Simulation summary

DFT-r2SCAN predicts that InP (space group P63mc) (wurtzite structure, in tension along [2-1-10], other stresses relaxed) has a strain energy (at 1% tensile strain) of 0.7 meV/atom, a strain energy (at 2.5% tensile strain) of 4.5 meV/atom, a strain energy (at 5% tensile strain) of 17.1 meV/atom, a strain energy (at 7.5% tensile strain) of 36.7 meV/atom, a strain energy (at 10% tensile strain) of 62.0 meV/atom and a strain energy (at 12.5% tensile strain) of 91.9 meV/atom.
rev-vdW-DF2//r²SCAN+rVV10 predicts that W(NtBu)2(NMe2)2 adsorbed on bare wurtzite ZnO(10-10) (coverage 0.54 per nm², intact) (remark: not checked against measurements) has an adsorption energy (negative if bound) of -2.79 eV.
binary-encounter-Bethe (BEB) theory on G0W0 levels//ωB97X-D3(BJ) predicts that gaseous TaEtCl (name: chloro(ethyl)tantalum) (remark: not checked against measurements; a ground state's spin is unsure) has a total electron-impact ionization cross section at 50 eV of 15.6 Å², a total electron-impact ionization cross section at 70 eV of 15.9 Å², a total electron-impact ionization cross section at 100 eV of 15.0 Å², a total electron-impact ionization cross section at 200 eV of 11.5 Å², a total electron-impact ionization cross section at 500 eV of 6.56 Å² and a total electron-impact ionization cross section at 1000 eV of 3.93 Å².
HSE06 (partly with r²SCAN force constants) + T-matrix and Boltzmann transport gives Ni at the Al position in aluminum nitride (AlN) (charge -1, 2 unpaired electrons, no free-carrier scattering, 1e20 defects/cm³) (remark: the same calculation in r2SCAN missed its lab check on dopants that give free carriers; the defect's scattering is probably a little low; leaves out scattering by the defect's spin or reorientation; from a small supercell, whose images affect the defect strongly; the force constants are rough) a mean phonon-defect scattering rate from the force-constant change alone (2 THz) of 4.7 ns⁻¹, a mean phonon-defect scattering rate from the force-constant change alone (3 THz) of 49 ns⁻¹, a mean phonon-defect scattering rate from the force-constant change alone (4 THz) of 180 ns⁻¹, a mean phonon-defect scattering rate from the force-constant change alone (6 THz) of 90 ns⁻¹, a mean phonon-defect scattering rate from the force-constant change alone (8 THz) of 82 ns⁻¹ and a mean phonon-defect scattering rate from the force-constant change alone (12 THz) of 60 ns⁻¹.
RPBE gives a 4-atom Zn cluster on TiN(111), with a full layer of F in the places of the next N (unreacted with the surface) (remark: the same calculation in r2SCAN+rVV10 missed its lab check; an idealized termination) an energy of the heaped or upright form less the flat-lying form of -0.32 eV.
DD-r²SCAN predicts that As at the Zr position in monoclinic zirconium dioxide (space group P2$_1$/c) (net spin 1 μB at charge -2 and 0 μB at charge -3) (remark: one charge is never the lowest (negative U); the same atoms are lower as another defect; a lower electronic state was found; the host also self-traps holes; such values missed their lab check) has an emission width at 0 K (hole capture at charge -3) of 0.51 eV.
r²SCAN ΔSCF on r²SCAN+rVV10 geometries predicts that an O atom (bonded to C, and to Ga of the surface; accepting an H bond from O) of intact adsorbed HCOOH on hydroxylated β-Ga2O3(010), with 5.8 terminal OH and 5.8 bridging OH per nm² (coverage 0.73 per nm²) (remark: not checked against measurements; partly dissociated, with a bond stretched by over 18%; at best metastable, as a reacted form is lower) has a core-level O 1s binding-energy shift (relative to O bonded to C in gaseous HCOOH) of -1.06 eV, an initial-state part of the O 1s shift (relative to O bonded to C in gaseous HCOOH) of 0.86 eV and a final-state (screening) part of the O 1s shift (relative to O bonded to C in gaseous HCOOH) of -1.92 eV.
r²SCAN+rVV10 gives the band of the C-H stretch of CH bonded to two C and Ru (5 modes per cell) at the reacting site after the step O-H* + RuCpEt(CO)2 → O-Ru(C5H5)(CO)2* + C2H6 on α-cristobalite SiO$_2$(101) slab bearing 4.9 single silanols (≡Si-OH) per square nanometer of surface (1.6 nm² cell) (remark: such values missed their lab check in r2SCAN+rVV10; the product may have lower forms) a harmonic wavenumber (intensity-weighted mean) of 3241 cm-1, an anharmonic wavenumber (Morse estimate) of 3118 cm-1 and a harmonic wavenumber with D in place of H of 2409 cm-1.
HSE06 on r²SCAN geometries predicts that an O atom (bonded to 2 In and 2 Zn; 3.05 Å from the defect) (the higher in coupling of 2 such) at an O vacancy holding one H (charge -1; as H on metal; the missing O was bonded to 1 In, 1 Ga and 2 Zn; nearest metals Ga at 1.9 Å, Zn at 2.1 Å, In at 2.4 Å, Zn at 2.6 Å and In at 3.3 Å) in amorphous mixed oxide of indium, gallium and zinc in the atomic proportions 1:1:4 (remark: such values missed their lab check; a learned potential made the glass; it may ionize in a larger cell; metals trap two of the electrons, and in HSE06 such forms are almost never as stable as charge +1) has a quadrupole coupling C_Q of ¹⁷O of 2.48 MHz.
DFT-HSE06 gives an O vacancy with added F near the interface of amorphous HfO2 on amorphous SiO2 (2.7 Å into the amorphous HfO2 from interface 1) (remark: one site in one model; the glass itself may hold the carrier; includes a wider rearrangement of the stack; this method missed its lab check) a transition level above valence band of amorphous HfO2 (+1/-1) of 4.79 eV.
HISS predicts that V_N defect in the interface region of Si$_3$N$_4$ on Si(001) (0.5 Å into the Si from interface 2, at a site bonded to 3 Si, Fermi level at the VBM of Si, against N2 molecules) (remark: one site in one model; the carrier is trapped on other atoms nearby; its rebonding leaves an atom further out short of a bond; not checked against measurements) has a formation energy (charge 0) of 3.79 eV.
DFT-PBEsol gives the band of the bend of OH bonded to two Hf (the 2nd highest in wavenumber of 6 such; 2 modes per cell) on amorphous HfO2 with 6.7 OH per nm² (1.2 nm² cell) (remark: not checked against measurements; one small patch, and a learned potential made the glass) an infrared intensity (per cell, field normal to the surface) of 13 km/mol.
r²SCAN+rVV10 predicts that the antipolar Pbca phase of ZrO$_2$ with Zn substituted on 3.12% of the cation sites and 1.56% of the O sites vacant for charge compensation (clamped to the polar phase's (111) plane at +2% biaxial strain, in its own lowest orientation, one quasi-random Zr31ZnO63 cell) has a volume per cation site of 34.59 Å³ and a mean in-plane stress (positive if tensile) of 8.1 GPa.
BEEF-vdW on rev-vdW-DF2 geometries gives an ordered monolayer of the alkyne C20H38 (R-C≡CH → RCC* + ½ H2, R = octadecyl) on bare Ir(111) (4.49 molecules per nm², 2 per cell) (remark: not checked against measurements; a thicker slab probably binds a little more strongly) a reaction energy per molecule (from the uncoated surface and the gas, negative if favourable) of -2.30 eV.
PBEsol on HSE06 geometries gives W at the Hf position next to C at the O position in ordered Hf$_{0.5}$Zr$_{0.5}$O$_2$ (space group Pc) (polar orthorhombic phase, Hf and Zr in alternate (001) planes, charge -1, spin 1/2, on the O site with 1 Hf and 2 Zr at a mean 2.11 Å, about C1 symmetry, nucleus: Zr with 7 O at 2.04 to 2.24 Å, 3.41 Å from the atom with the most spin) (remark: not checked against measurements) a quadrupole coupling eQVzz/h of ⁹¹Zr of -20.0 MHz.
rev-vdW-DF2 gives the atomic O adsorbate on the Pd(111) slab (the most weakly bound atom of an adsorbed layer of 10.1 O atoms/nm² (6 per cell), with the others left on the surface, most stable site) a largest displacement of a host atom (in the cell, from all its O atoms together) of 0.08 Å and a strain energy of the host lattice (in the cell, from all its O atoms together) of 0.17 eV.
DFT-r2SCAN gives an O vacancy (charge +2) in a-InZnO (In:Zn = 1:1) (remark: not checked against measurements; a learned potential made the glass; without the cell's charged background, about 0.2 eV higher per unit of positive charge; with the core hole its sign may differ; some sites aren't minima in HSE06; some sites include a lasting rearrangement of the glass) an initial-state O 1s binding-energy shift (averaged over the O within 4 Å of the defect, relative to the same atoms without it, mean over 32 sites) of 0.14 eV, an initial-state O 1s binding-energy shift (averaged over the O within 4 Å of the defect, relative to the same atoms without it, lowest of 32 sites) of -0.25 eV and an initial-state O 1s binding-energy shift (averaged over the O within 4 Å of the defect, relative to the same atoms without it, highest of 32 sites) of 0.42 eV.
r²SCAN+rVV10 gives the antipolar Pbca phase of ZrO$_2$ with Tb substituted on 18.8% of the cation sites and 4.69% of the O sites vacant for charge compensation (stress-free, one quasi-random Zr26Tb6O61 cell) (remark: the antipolar phase is strongly distorted; a more distorted form of the stress-free antipolar phase is lower) a volume per cation site of 34.72 Å³.
rev-vdW-DF2 gives Co(acac)3 adsorbed on Co/Si-terminated CoSi(100) precovered with 10.2 H per nm² (1.56 nm² cell, acac: acetylacetonate) (remark: this method missed its lab check on clean surfaces; it binds differently on the clean surface) a change in adsorption energy from the clean surface (positive if weaker) of 1.46 eV.
DFT-HSE06 gives interstitial O near the interface of amorphous La2O3 on amorphous SiO2 (1.8 Å into the amorphous La2O3 from interface 1, bonded to 4 La at charge +2, bonded to 4 La at charge -2) (remark: one site in one model; the defect moves or rebonds away from this site) a net spin moment (charge state -2) of 0.00 μB, a length of the O atom's shortest bond, to La (charge state -2) of 2.314 Å and an intrinsic atomic orbital (IAO) charge of the O atom (charge state -2) of -0.73 e.
RPBE on r²SCAN+rVV10 geometries predicts that the VN/Al$_{0.86}$B$_{0.14}$N/VN stack in short circuit ((0001)-oriented wurtzite film, N-terminated (111) electrodes) (8 cation planes thick, ordered alloy with zigzag chains of the rarer cation, rock-salt VN strained to fit the film, single domain) (remark: the same calculation in r2SCAN+rVV10 missed its lab check; an electrode reconstructed; an interface reacted; sensitive to spin; includes any change in the interface's bonding) has a change in the electron barrier on polarization switching (pointing away from the electrode minus toward it) of 0.19 eV.
LAK on r²SCAN geometries gives a Zn atom (bonded to 4 O and 1 H; to 4 O without the defect; 2.05 Å from the defect) at an O vacancy holding one H (charge -1; as H on metal; the missing O was bonded to 1 In and 3 Zn; nearest metals Zn at 1.7 Å, Zn at 1.9 Å, In at 2.0 Å, Zn at 2.1 Å and Zn at 3.3 Å) in amorphous mixed oxide of indium, gallium and zinc in the atomic proportions 3:1:2 (remark: such values missed their lab check; a learned potential made the glass; it may ionize in a larger cell; metals trap two of the electrons, and in HSE06 such forms are almost never as stable as charge +1) a quadrupole coupling C_Q of ⁶⁷Zn of 21.3 MHz.
DFT-HSE06 gives Li at the Be position next to F at the O position in alpha-beryllia (in its lowest form at each charge) (remark: not checked against measurements) a lowest principal value of the elastic dipole (positive if it expands the crystal) (charge +1, Fermi level at the valence band top) of 8.5 eV, a middle principal value of the elastic dipole (positive if it expands the crystal) (charge +1, Fermi level at the valence band top) of 9.5 eV and a highest principal value of the elastic dipole (positive if it expands the crystal) (charge +1, Fermi level at the valence band top) of 10.0 eV.
r²SCAN-D4//ωB97X-D3(BJ) predicts that the product adduct of the vapor-phase abstraction step Zn(CH$_3$)$_2$ + NH$_2$ → Zn(CH$_2$)(CH$_3$) + NH$_3$ (doublet) (remark: not checked against measurements) has an enthalpy at 298 K relative to the separated reactants of -65.3 kJ/mol.
DFT-r2SCAN gives a Zn atom (bonded to 4 O; to 5 O without the defect; 2.58 Å from the defect) at an O vacancy with one H 4.0 Å away (charge -1; as H on metal; the missing O was bonded to 2 Ga and 2 Zn; the metals nearest to the vacant site are Ga at 1.3 Å, Zn at 1.8 Å, Zn at 2.0 Å, Zn at 3.1 Å and Ga at 3.6 Å) in amorphous In-Ga-Zn oxide (In:Ga:Zn = 1:3:6) (remark: such values missed their lab check; a learned potential made the glass; metals trap two of the electrons, and in HSE06 such forms are almost never as stable as charge +1; includes a lasting rearrangement of the glass) a quadrupole coupling C_Q of ⁶⁷Zn of 29.7 MHz and a field-gradient asymmetry η of 0.34.
r²SCAN on HSE06 geometries gives Al at the Y position in cubic yttria (space group Ia-3) (charge +2, spin 1, on the Y site with 6 O at a mean 2.28 Å, about C2 symmetry, nucleus: Al with 4 O at 1.82 to 1.86 Å, part of the defect, 2.89 Å from the atom with the most spin) (remark: the isotropic part lacks core polarization) an isotropic ²⁷Al hyperfine coupling a of -5.10 MHz and an axial ²⁷Al hyperfine coupling b (A∥ = a + 2b) of 0.16 MHz.
ωB97M-V with measured sublimation enthalpies predicts that the reaction Ru(PhEt)(chd)(g) + 5/2 (CH3)3CNH2(g) → Ru(s) + 43/4 C2H4(g) + 5/2 HCN(g) (PhEt: ethylbenzene, chd: 1,3-cyclohexadiene) (remark: this method missed its lab check) has a reaction enthalpy at 298 K of 10.37 eV.
rev-vdW-DF2 gives the ring-opening step cyclo[CCHCHCHCCHCHCH]* -> CHCHCCHCHCHCCH* on the Rh(100) surface a C-C distance in the transition state (breaking bond) of 1.92 Å, a magnitude of the transition state's imaginary frequency (rigid slab) of 565 cm-1, a net Bader charge on the adsorbate in the transition state of -0.64 e and a zero-point correction to the forward barrier of -0.08 eV.
RPBE on r²SCAN geometries predicts that Ta substituting for Zr in amorphous Cu$_{50}$Zr$_{50}$ (mean over sites) (remark: not checked against measurements; a learned potential made the glass; only 1 site gave a value) has a substitution energy (against bulk Ta and bulk Zr) of 0.70 eV.
HSE06+D3(BJ)//r²SCAN+rVV10 gives a supported Ni_4 cluster on a single layer of MoTe$_2$ (lowest form found, unreacted with the surface) (remark: the same calculation in r2SCAN+rVV10 missed its lab check; an atom lies within the surface; rests on an intact structure that is metastable against reacting with the surface; the flat form isn't level) a binding energy per atom against free atoms (positive if bound) of 2.88 eV and an energy to split into adsorbed clusters of 2 and 2 atoms of 0.59 eV.
r²SCAN+rVV10 predicts that Zn 6-mer on monolayer hexagonal BN (lowest heaped or upright form) has a shortest Zn-Zn distance within the cluster of 2.53 Å, a shortest distance to a surface B atom of 3.25 Å, a net Bader charge on the cluster of 0.08 e, a net Hirshfeld spin moment on the cluster of 0.0 μB and an adhesion energy against the free cluster frozen in this shape (positive if bound) of 0.71 eV.
ωB97M-V/SMD//B3LYP-D4 gives hydrolytic cleavage of the indium–nitrogen bond of the InN model compound InF$_2$(H$_2$O)-NHIn(OH)$_2$(H$_2$O) by H2O in an aqueous medium (3 further explicit waters, in pure water, hydrolysis) (remark: this method missed its lab check; the metal has fewer neighbors than in many solids, so may react far more easily than its film; the metal may hold too few waters; ωB97M-V's barriers on metals are below measured ones; forms with a further bridge, which can be much lower, were left out) a gas-phase electronic part of the Gibbs energy barrier at 25 °C of 45.8 kJ/mol, a continuum solvation part of the Gibbs energy barrier at 25 °C of 21.8 kJ/mol, a zero-point part of the Gibbs energy barrier at 25 °C of -1.4 kJ/mol, a thermal enthalpy part of the Gibbs energy barrier at 25 °C of -3.3 kJ/mol and an entropic (-TΔS) part of the Gibbs energy barrier at 25 °C of 5.7 kJ/mol.